compound, space group, theory, result
Rh6La3Sb2, #229, r²SCAN, EFG Vzz (La) 17.6 ×10²¹ V/m²; η of the EFG at La 0.00; magnitude of CQ(La) 87.6 MHz; highest ν_NQR(La) 18.8 MHz; EFG Vzz (Rh) -5.18 ×10²¹ V/m²; η of the EFG at Rh 0.36
Ga2Au7Ca2, #12, r²SCAN, cell volume per atom 21 Å3/atom
MgAuZn2, Pmmn, r²SCAN, L* (CIELAB colour) 85; CIELAB a* 0.00; b* -5; CIELAB chroma C* 5
Ni2ScLaP2, #164, r²SCAN, bulk modulus B 128 GPa